Simulation summary

- wurtzite-kesterite Cu2ZnSiS4: HSE calculated band-gap energy 3.05 eV [expt.: Cu2ZnSiS4 (α, orthorhombic): band gap = 3.04 eV]
- h-MgO (P63/mmc), at 2 GPa: GGA-PBEsol calculated band-gap energy 3.36 eV [expt.: MgO (phase not stated) at ambient pressure: band gap = 7.8 eV (bulk value, approximate)]
- TiPt4Al3 (P4/mmm): PET-OMat-S (machine-learned potential) lowest zone-centre optic mode frequency (negative when imaginary) -63.41 cm^-1
- LiScAlBiO6 (R3): GGA-PBEsol transverse sound velocity vt of the polycrystalline aggregate 3.510 km s⁻¹, Debye temperature from elastic constants 523.9 K
- HfV3C4 (Pmm2): PET-OMat-S (machine-learned potential) (remark: without LO-TO splitting) highest Γ-point phonon frequency 675 cm^-1
- Ga2O3 (Ia-3): HSE calculated band-gap energy 4.32 eV [expt.: Ga2O3 (C2/m): band gap = 4.9 eV (direct)]
- PNO (I212121), +2% biaxial strain in the (010) plane: PET-MAD-S 1.6 (machine-learned potential) (remark: without LO-TO splitting) highest Γ-point phonon frequency 1262 cm^-1
- AlB2PAs2 (Imm2), at 5 gigapascals: GGA-PBEsol lowest zone-centre optic mode frequency (negative when imaginary) 133.7 cm^-1, Tr(κL)/3 at room temperature 104.2 W m-1 K-1, isotopically pure lattice thermal conductivity κ_pure at room temperature, averaged over x, y and z 105.1 W m-1 K-1
- Pb5S3Se2 (R-3m), ε = -4.5% along [0001], all other strain components zero: r²SCAN lowest zone-centre optic mode frequency (negative when imaginary) 33.54 cm^-1
- Kr (P63/mmc), at 3 gigapascals: PET-OMat-S+D3(BJ) (machine-learned potential) atomic volume 37.9 Å^3/atom
- HgBiP (P3m1): r²SCAN (remark: doubtful) average band velocity magnitude at EF 6.294 10⁵ m/s
- ZrCo3Si2 (P6/mmm): PET-OMat-S (machine-learned potential) (remark: without LO-TO splitting) highest Γ-point phonon frequency 475 cm^-1
- SiGeC2 (P-4m2): B1WC (remark: doubtful: it includes the strain energy of another functional's geometry) mixing energy relative to SiC and GeC in the F-43m structure 6.260 meV atom⁻¹
- SrH2CaO2BrCl (Cm): r²SCAN (remark: doubtful) directional harmonic mean hole mass ⟨1/mh*⟩⁻¹ 1.514 mₑ
- MgB2GeO6 (R-3), under biaxial strain of +4.5% in the (11-20) plane, other dimensions fixed: r²SCAN lowest zone-centre optic mode frequency (negative when imaginary) 196.4 cm^-1, mean clamped-ion dielectric constant 3.165, polarization-averaged long-wavelength refractive index 1.779
- Nb3CN2 (Amm2): HSE atomic volume 11.5 Å^3/atom
- Mo3Co3Al2 (R32), at 12 gigapascals: HSE calculated band-gap energy 0.00 eV
- hexagonal Ge2Bi2Te5: HISS+SOC calculated band-gap energy 0.20 eV
- InHBr (C2/m): RPA@r2SCAN (remark: doubtful: it includes the strain energy of another functional's geometry) enthalpy of formation -0.52 eV atom⁻¹
- BaSr2Lu4O9 (R3): r2SCAN+D3(BJ) mean clamped-ion dielectric constant 3.848, polarization-averaged long-wavelength refractive index 1.962, optical birefringence (extraordinary minus ordinary) 0.029
- In7PSb6 (I-4m2): HSEsol calculated band-gap energy 0.20 eV
- Rb2Cu2SeTe (P-6m2): GGA-PBEsol atomic volume 27.8 Å^3/atom
- Au2GeSSe2 (Cmc21): r²SCAN crystal density 6.631 g/cm³, mean distance to the closest neighbouring atom 2.348 angstrom, unit-cell parameter a 13.35 angstrom, b 8.248 angstrom, lattice constant c 5.972 angstrom, mean distance d_avg of the 4 nearest atoms from the Au site 2.718 angstrom
- MgHfRuRh (F-43m): BEEF-vdW atomic volume 16.3 Å^3/atom